Calculated properties

Calculations on an O atom (in a molecule with no bond to the surface; bonded to C and Hf; accepting an H bond from O) of intact adsorbed Hf(MeCp)2Me(OMe) on hydroxylated α-cristobalite SiO<sub>2</sub>(101) (single silanols, 4.9 OH/nm²) (coverage 0.61 × 10¹⁴ cm⁻²) with r2SCAN ΔSCF on r2SCAN+rVV10 geometries (remark: its lab check passed, but had no case like this) yield a core-level O 1s binding energy (from the vacuum level of the adsorbate-free surface, calibrated to one measured line) of 536.83 eV, a core-level O 1s binding-energy shift (relative to the substrate's own line) of -1.15 eV, an initial-state part of the O 1s shift (relative to the substrate's own line) of -0.47 eV and a final-state (screening) part of the O 1s shift (relative to the substrate's own line) of -0.68 eV.
With PBEsol ΔSCF on r2SCAN+rVV10 geometries, we obtain for an O atom (in C2H3O2; bonded to C; accepting 2 H bonds from O) of reacted acetic acid (split into C2H3O2 (on Hf) and H (on O)) on surface-hydroxylated m-HfO<sub>2</sub>(001) (7.6 OH_br/nm²) (coverage 0.95 × 10¹⁴ cm⁻²) (remark: its lab check passed, but had no case like this; other products may be lower) a core-level O 1s binding energy (from the vacuum level of the adsorbate-free surface, calibrated to one measured line) of 536.78 eV and a core-level O 1s binding-energy shift (relative to the substrate's own line) of 1.37 eV.